tetragonal GeSi5 [I-4m2, no. 119], P substitutional on Si (P(Si)) (site 1 of 3), 1 in 25 by LDA (remark: doubtful: it includes the strain energy of another functional's geometry) → substitutional energy 0.23 eV
trigonal HgS [P3221, no. 154], Sb substitutional on S (Sb(S)), 1 in 12 by PBE → substitutional energy 1.22 eV
hexagonal MgCu2Sn [P63/mmc, no. 194], Bi substitutional on Sn (Bi(Sn)), 1 in 6 by PBE → substitutional energy 0.66 eV
rhombohedral AlCu [R-3m, no. 166], Ga substitutional on Al (Ga(Al)), 1 in 16 by PBE (remark: doubtful: it includes the strain energy of another functional's geometry) → substitutional energy 0.23 eV
AgCu2Sn [Pmn21], Ge substituting for Sn, 1 in 8 by PET-OMat-S (machine-learned potential) → substitutional energy 0.22 eV
ferroelectric NaNO2, F substitutional on O (F(O)), 1 in 16 by r2SCAN → substitutional energy -0.49 eV
rhombohedral CdSnSb2 [R3m, no. 160], Se substitutional on Sb (Se(Sb)) (next to 1 Cd and 3 Sn), 1 in 14 by PBE → substitutional energy -0.17 eV
BiSb3Se6 [Cm], Si substituting for Sb (site 1 of 3), 1 in 9 by rev-vdW-DF2 → substitutional energy 0.73 eV